First-principles data

According to Boltzmann equation in PET-MAD, on a structure that the potential relaxed and DFT didn't, PtHf₂Se₄S₂ (space group P3m1) (temperature: 300) has an orientationally averaged κ_ph at T = 300 K from the BTE with MLIP force constants of 11.07 W/mK, a mean lattice contribution to the thermal conductivity at 300 K with all elements monoisotopic (Boltzmann equation, machine-learnt potential) of 11.34 W/mK, an avg. phonon linewidth/frequency (300 K, BTE, ML potential) of 1.9 % and a phonon mean free path at 50% cumulative lattice thermal conductivity at 300 K (BTE, machine-learning potential) of 64.5 nm.
According to Boltzmann equation in PET-MAD (on a structure that the potential relaxed and DFT didn't), ordered K₀.₅Na₀.₅RhO₂ (space group P2/m) (temperature: 300) has an orientationally averaged κ_ph at T = 300 K from the BTE with MLIP force constants of 14.90 W/mK, a lattice thermal conductivity (LTC) along the highest-LTC direction, MLFF-based BTE, 300 K of 21.20 W/mK, a min. principal κ_L (300 K, BTE, MLIP) of 5.50 W/mK, a κ_L,max/κ_L,min at 300 K (MLIP, BTE) of 3.90, a mean lattice contribution to the thermal conductivity at 300 K with all elements monoisotopic (Boltzmann equation, machine-learnt potential) of 15.00 W/mK and an avg. phonon linewidth/frequency (300 K, BTE, ML potential) of 1.2 %.
At the Boltzmann equation in PET-MAD, on a structure that the potential relaxed and DFT didn't level, LiTlSe₂ (space group I4̄2d) (temperature: 300) shows an orientationally averaged κ_ph at T = 300 K from the BTE with MLIP force constants of 2.28 W/mK, a lattice thermal conductivity (LTC) along the highest-LTC direction, MLFF-based BTE, 300 K of 2.42 W/mK, a min. principal κ_L (300 K, BTE, MLIP) of 2.20 W/mK, a κ_L,max/κ_L,min at 300 K (MLIP, BTE) of 1.10, a mean lattice contribution to the thermal conductivity at 300 K with all elements monoisotopic (Boltzmann equation, machine-learnt potential) of 2.30 W/mK and an avg. phonon linewidth/frequency (300 K, BTE, ML potential) of 1.9 %.
At the Boltzmann equation in PET-MAD, on a structure that the potential relaxed and DFT didn't level, K₃Ba₂As₃ (space group I4̄2m) (temperature: 300) shows an orientationally averaged κ_ph at T = 300 K from the BTE with MLIP force constants of 0.76 W/mK, a lattice thermal conductivity (LTC) along the highest-LTC direction, MLFF-based BTE, 300 K of 0.87 W/mK, a min. principal κ_L (300 K, BTE, MLIP) of 0.55 W/mK, a κ_L,max/κ_L,min at 300 K (MLIP, BTE) of 1.59, a mean lattice contribution to the thermal conductivity at 300 K with all elements monoisotopic (Boltzmann equation, machine-learnt potential) of 0.77 W/mK and an avg. phonon linewidth/frequency (300 K, BTE, ML potential) of 2.9 %.
According to Boltzmann equation in PET-MAD, on a structure that the potential relaxed and DFT didn't, NaScS₂ (space group R3̄m) (temperature: 300) has an orientationally averaged κ_ph at T = 300 K from the BTE with MLIP force constants of 6.91 W/mK, a lattice thermal conductivity (LTC) along the highest-LTC direction, MLFF-based BTE, 300 K of 8.62 W/mK, a min. principal κ_L (300 K, BTE, MLIP) of 3.49 W/mK, a κ_L,max/κ_L,min at 300 K (MLIP, BTE) of 2.47, a mean lattice contribution to the thermal conductivity at 300 K with all elements monoisotopic (Boltzmann equation, machine-learnt potential) of 6.95 W/mK and an avg. phonon linewidth/frequency (300 K, BTE, ML potential) of 1.3 %.
At the Boltzmann equation in PET-MAD, on a structure that the potential relaxed and DFT didn't level, Cs₃TaO₈ (space group I4̄2m) (temperature: 300) shows an orientationally averaged κ_ph at T = 300 K from the BTE with MLIP force constants of 0.79 W/mK, a lattice thermal conductivity (LTC) along the highest-LTC direction, MLFF-based BTE, 300 K of 0.82 W/mK, a min. principal κ_L (300 K, BTE, MLIP) of 0.74 W/mK, a κ_L,max/κ_L,min at 300 K (MLIP, BTE) of 1.10, a mean lattice contribution to the thermal conductivity at 300 K with all elements monoisotopic (Boltzmann equation, machine-learnt potential) of 0.79 W/mK and an avg. phonon linewidth/frequency (300 K, BTE, ML potential) of 5.2 %.
At the Boltzmann equation in PET-OMAD (on a structure that the potential relaxed and DFT didn't) level, ScSiAsSe₂ (space group Pmn2₁) (temperature: 300) shows an orientationally averaged κ_ph at T = 300 K from the BTE with MLIP force constants of 5.90 W/mK, a lattice thermal conductivity (LTC) along the highest-LTC direction, MLFF-based BTE, 300 K of 9.20 W/mK, a min. principal κ_L (300 K, BTE, MLIP) of 2.50 W/mK, a κ_L,max/κ_L,min at 300 K (MLIP, BTE) of 3.65, a mean lattice contribution to the thermal conductivity at 300 K with all elements monoisotopic (Boltzmann equation, machine-learnt potential) of 6.10 W/mK and an avg. phonon linewidth/frequency (300 K, BTE, ML potential) of 1.1 %.
According to Boltzmann equation in PET-MAD, on a structure that the potential relaxed and DFT didn't, LaVO₄ (space group P2₁/c) (temperature: 300) has an orientationally averaged κ_ph at T = 300 K from the BTE with MLIP force constants of 2.04 W/mK, a lattice thermal conductivity (LTC) along the highest-LTC direction, MLFF-based BTE, 300 K of 2.33 W/mK, a min. principal κ_L (300 K, BTE, MLIP) of 1.83 W/mK, a κ_L,max/κ_L,min at 300 K (MLIP, BTE) of 1.28, a mean lattice contribution to the thermal conductivity at 300 K with all elements monoisotopic (Boltzmann equation, machine-learnt potential) of 2.04 W/mK and an avg. phonon linewidth/frequency (300 K, BTE, ML potential) of 3.3 %.
According to Boltzmann equation in PET-OMAD (on a structure that the potential relaxed and DFT didn't), Sc₂TeS₂ (space group Immm) (temperature: 300) has an orientationally averaged κ_ph at T = 300 K from the BTE with MLIP force constants of 5.80 W/mK, a lattice thermal conductivity (LTC) along the highest-LTC direction, MLFF-based BTE, 300 K of 6.70 W/mK, a min. principal κ_L (300 K, BTE, MLIP) of 4.60 W/mK, a κ_L,max/κ_L,min at 300 K (MLIP, BTE) of 1.45, a mean lattice contribution to the thermal conductivity at 300 K with all elements monoisotopic (Boltzmann equation, machine-learnt potential) of 5.80 W/mK and an avg. phonon linewidth/frequency (300 K, BTE, ML potential) of 3.1 %.
According to Boltzmann equation in PET-OMAD, on a structure that the potential relaxed and DFT didn't, TaSeCl (space group P6₃mc) (temperature: 300) has an orientationally averaged κ_ph at T = 300 K from the BTE with MLIP force constants of 35.13 W/mK, a mean lattice contribution to the thermal conductivity at 300 K with all elements monoisotopic (Boltzmann equation, machine-learnt potential) of 36.90 W/mK, an avg. phonon linewidth/frequency (300 K, BTE, ML potential) of 0.4 %, an off-diagonal share of the lattice thermal conductivity at 300 K in an MLIP-based BTE calculation of 0.0 %, a 4-phonon scattering normalised by total scattering for heat-transporting modes at 300 K (phonon Boltzmann equation, MLFF) of 4 % and a phonon mean free path at 50% cumulative lattice thermal conductivity at 300 K (BTE, machine-learning potential) of 134.9 nm.
According to Boltzmann equation in PET-MAD (on a structure that the potential relaxed and DFT didn't), BaZn2N2 (space group P-3m1) (temperature: 300, grain: 50) has an orientationally averaged κ_ph at T = 300 K from the BTE with MLIP force constants of 3.70 W/mK, a lattice thermal conductivity (LTC) along the highest-LTC direction, MLFF-based BTE, 300 K of 3.80 W/mK, a min. principal κ_L (300 K, BTE, MLIP) of 3.60 W/mK, a κ_L,max/κ_L,min at 300 K (MLIP, BTE) of 1.04, a mean lattice contribution to the thermal conductivity at 300 K with all elements monoisotopic (Boltzmann equation, machine-learnt potential) of 3.70 W/mK and an avg. phonon linewidth/frequency (300 K, BTE, ML potential) of 5.0 %.
At the Boltzmann equation in PET-OMAD, on a structure that the potential relaxed and DFT didn't level, ordered Cs₁.₅Li₁.₅Sb (space group R3̄m) (temperature: 300) shows an orientationally averaged κ_ph at T = 300 K from the BTE with MLIP force constants of 0.61 W/mK, a lattice thermal conductivity (LTC) along the highest-LTC direction, MLFF-based BTE, 300 K of 0.68 W/mK, a min. principal κ_L (300 K, BTE, MLIP) of 0.48 W/mK, a κ_L,max/κ_L,min at 300 K (MLIP, BTE) of 1.42, a mean lattice contribution to the thermal conductivity at 300 K with all elements monoisotopic (Boltzmann equation, machine-learnt potential) of 0.62 W/mK and an avg. phonon linewidth/frequency (300 K, BTE, ML potential) of 6.2 %.